Computed values

r2SCAN+rVV10 gives P21/c ZrO₂ with 3.12% of the cations replaced by Y and 3.12% by Nb (relaxed lattice parameters and positions (zero stress), one Zr₃₀YNbO₆₄ SQS, no configurational averaging) (remark: not checked against measurements) a shortest lattice parameter of the pseudocubic cell of 5.130 Å, an intermediate-length cell edge in the pseudocubic setting of 5.236 Å and a longest edge of the pseudocubic cell of 5.288 Å. r2SCAN with semicore states predicts that an O atom (bonded to 1 In, 1 Ga and 2 Zn at 1.86 to 2.15 Å) in amorphous InGaZnO₄ generated with a cooling rate of 3 K/ps (melt-quench model no. 3, without defects) (remark: such values missed their lab check; a learned potential made the glass) has a ¹⁷O quadrupole coupling C_Q (eQV_zz/h) of 2.83 MHz. ωB97M-V without VV10//ωB97X-D3(BJ) gives gaseous WClBr4 (name: tetrabromochlorotungsten) (remark: not checked against measurements) an average static electronic dipole polarizability of 22.9 Å³. r2SCAN+rVV10 predicts that H2 adsorbed on a-SiO₂ (4.1 OH/nm²) bearing O-MoOF₃* from O-H* + MoOF₄ → O-MoOF₃* + HF (A = 1.45 nm² per cell) (remark: not checked against measurements; one patch of a glass that a learned potential made; the slab has a lower form) has a molecular adsorption energy, E(surface + molecule) − E(surface) − E(molecule) of -0.09 eV. PBE0-D3(BJ)//ωB97X-D3(BJ) predicts that gaseous Hf(NMe2)2 (name: bis(dimethylamido)hafnium) (remark: not checked against measurements) has a vertical ionisation energy (VIE) of 5.80 eV and an adiabatic ionization energy (AIE) of 5.61 eV. HSE06 ΔSCF on r2SCAN geometries predicts that a Ga atom (neighbours O at 1.79, 1.83, 1.88 and 1.90 Å; nearest metal Ga at 2.91 Å; 2.97 Å from the defect) at interstitial H (charge +1; as a hydroxyl; nearest metals Ga at 2.4 Å, Ga at 2.6 Å, In at 2.6 Å, Ga at 2.8 Å and Ga at 2.9 Å) in amorphous oxide with a metal composition of In:Ga:Zn = 1:4:1 (remark: not checked against measurements; a learned potential made the glass; includes a lasting rearrangement of the glass; without the cell's charged background, about 0.2 eV higher per unit of positive charge) has an EB(Ga 2p) − ⟨EB(Ga 2p, defect-free film)⟩ of 0.48 eV. r2SCAN+rVV10 gives the reaction Si-Si + HF → Si-F + H-Si of one molecule with one Si-Si bond in x = 1.75 composition of a-SiOₓ modeled by Si₄₀O₇₀ (one typical site, d(Si–Si) = 2.32 Å, attacked Si bound to 3 O + 1 Si, leaving Si to 2 O + 2 Si, ∠(attacked–leaving–neighbor) = 106°, 106°, 117°) (remark: this method missed its lab check on reaction energies; the glass is a bond-switching model) a free energy change of the reaction at 25 °C with every gaseous species at 1 bar of -0.25 eV, a free energy change of the reaction at 400 °C with every gaseous species at 1 bar of 0.35 eV and a free energy change of the reaction at 900 °C with every gaseous species at 1 bar of 1.13 eV. LAK + Boltzmann transport with a constant mean free path gives AgCa₂Pd₂ (space group Immm) (r2SCAN-relaxed structure, a < b < c) (remark: the same calculation in r2SCAN missed its lab check) an apparent charge-carrier density from the modulus of the mean Hall constant at 295 K of 1.97 ×10²² cm⁻³ and a Hall mobility per nanometre of carrier mean free path (T = 295 K) of 1.84 cm2/V·s. r2SCAN+rVV10 gives a rearranged form of bare β-Ga2O3(010), after replacing 0.7 O per nm² by S (surface area of 1.37 nm² per cell) (remark: from a provisional projection) an initial-state average ICOHP of the back bonds to O left unbroken, for surface Ga that gains 1 added S neighbours of -4.53 eV and a mean ICOHP of remaining gallium–oxygen back bonds after the modification at surface Ga attached to 1 added S of -4.53 eV. ωB97M-V//ωB97X-D3(BJ) gives formation of a rearranged SiF₂(OCH₂CF₃)⁺ ion via e⁻ + SiF₃(OCH₂CF₃) → SiF₂(OCH₂CF₃)⁺ + F + 2e⁻ in the gas phase (remark: not checked against measurements) a thermochemical onset at 0 K of 13.46 eV. PBE0-D3(BJ)//ωB97X-D3(BJ) predicts that dissociative electron capture by gaseous SnHCl to give SnH + Cl⁻ (remark: not checked against measurements) has a thermochemical onset at 0 K of 0.32 eV. PBEsol ΔSCF on r2SCAN geometries gives an O atom (bonded to 2 Zr at 1.94 to 2.02 Å with an angle of 110°; 3.8 Å into the amorphous ZrO2 from the electrode's outer plane) in a stack of ZrO₂ (amorphous) contacted on both sides by TiN(001) (remark: atoms' shifts narrowly missed their lab check; one small model of the interface; the stack has a lower, rebuilt form; the shift's zero is unsure by a few tenths of an eV) a core-level shift (CLS) of O 1s from its mean binding energy in amorphous ZrO₂ between 3 and 5.5 Å from the metal of -0.93 eV, an initial-state contribution to the O 1s core-level shift relative to the mean line in the amorphous ZrO₂ at 3 to 5.5 Å from the metal of -0.79 eV and a screening contribution to the O 1s binding energy shift relative to the average at 3–5.5 Å from the metal in amorphous ZrO₂ of -0.14 eV. r2SCAN+rVV10 predicts that HfO₂ (Pca2₁) doped with Si at 6.25% of the cation sublattice (-2% biaxially strained (001) film, disorder represented by a single Hf₃₀Si₂O₆₄ SQS, concerted polarization flip via Pbcm as the oxygens pass between cations from one side of their plane to the other) (remark: this method missed its lab check; real films switch at far lower fields) has an ideal coercive field from the steepest point of the switching energy profile, forward of 20.7 MV/cm and an intrinsic Ec from the steepest slope of the path (backward) of 19.9 MV/cm. PBE0-D3(BJ) on a saddle from the learned potential OrbMol-v2 gives the gas-phase oxidative addition IrCl(CO)2 + Si2H6 → Ir(SiH3)2Cl(CO)2 (remark: not checked against measurements; DFT didn't confirm this saddle) an Eel(TS) − ΣE_el(isolated reactants) for the singlet path of -82.7 kJ mol⁻¹. r2SCAN+rVV10 predicts that Sr-substituted Pbca HfO₂ (antipolar orthorhombic), Sr/(all cations) = 3.12%, compensating O vacancy site fraction = 1.56% (relaxed lattice parameters and positions (zero stress), one Hf₃₁SrO₆₃ SQS, no configurational averaging) has an average Bader charge per Sr atom of 1.60 e, an average Bader charge per Hf atom of 2.73 e and an average Bader charge per O atom of -1.37 e. RPBE//r2SCAN+rVV10 predicts that the reaction Ti(hfac)4* + 4 H* (on O) → Ti vacancy holding 4 H + Ti(hfac)4(g) at a top Ti atom (originally bonded to 5 O) on unmodified anatase TiO₂(101) (surface area of 1.55 nm² per cell) (remark: not checked against measurements; a state may be metastable; crowded by its periodic images) has a desorption energy (E_des) of the etch product of -2.35 eV. r2SCAN+rVV10 predicts that ZrO₂ (Pca2₁) doped with Ti at 6.25% of the cation sublattice ((001) film, biaxial strain ε = -2%, one quasi-random cation arrangement in a Zr₃₀Ti₂O₆₄ cell) has an average Bader charge per Ti atom of 2.36 e, an average Bader charge per Zr atom of 2.69 e and an average Bader charge per O atom of -1.33 e. rev-vdW-DF2 gives Hf(OtBu)4 adsorbed on bare Ru(0001) (associative (non-dissociative) adsorption at 0.63 nm⁻²) a minimum Hf-Ru distance between adsorbate Hf and surface Ru of 2.61 Å. LDA gives rutile TiO2 with 1 Gd for Ti and 1 F for O in 8 formula units (lowest arrangement found, stress-free, space group P1, the ideal rutile cell's axes a ≤ b, single domain at 0 K and fixed strain) (remark: the same calculation in r2SCAN+rVV10 missed its lab check; the cell is polar, so this may be a frozen ferroelectric's response; undoped rutile TiO2 comes out much too soft) a large-signal εr (E ∥ c, ±1 MV/cm) of 67.5, a ΔPc at 1 MV/cm (E ∥ c, stiffer sense) of 5.72 μC cm⁻², a stored energy density at 1 MV/cm along c (stiffer field polarity) of 2.83 J/cm³, a polarization change ΔP from 0 to 1 MV/cm along the softer of the ±c directions of 6.06 μC cm⁻² and a stored energy density W at E = 1 MV/cm (E ∥ c, softer sense) of 3.05 J/cm³. PBEsol gives Co in the core of the Σ13 (510)[001] STGB in FCC Cu (Cu-site substitution, solute areal density 3.07 nm⁻²) a magnetic moment at the Co solute site of 1.67 μB. rev-vdW-DF2 with HSE06 band edges gives a Mg substitutional on In in Al₇InN₈ (space group Cm) (ordered alloy, chemical potentials referenced to the elemental phases) (remark: not checked against measurements) a defect formation enthalpy with the Fermi energy at midgap of -1.64 eV and an energetically most favorable charge state, Fermi level halfway between VBM and CBM of -1 e. scalar-relativistic PBE0 gives a free pair of neutral lithium and manganese atoms (lowest electronic state found, head-on collision, vs. center-of-mass energy) (remark: not checked against measurements) an apsis of the collision at 1000 eV of 0.2584 Å and an apsis of the collision at 3000 eV of 0.1468 Å. HSE06 predicts that V_O in a-In-Zn-O (In:Zn = 1:5) (structure 6, 150 atoms per cell) (remark: a learned potential made the glass; not checked against measurements) has a minimax barrier for long-range diffusion starting at the lowest-energy site, charge state +2 of 1.15 eV. rev-vdW-DF2 predicts that the O_Al point defect in the uppermost plane of the Al-terminated (110) facet of γ-TiAl (O ends up off the lattice site after optimization, indexed with 4 atoms per unit cell) (remark: this method missed its lab check on pure metals) has an E_sub (O from H₂O(g) − H₂(g), Al to Al(s)) of -0.48 eV and a segregation energy relative to the equivalent site 5.5 Å below the surface (negative if this site is favored) of -0.75 eV.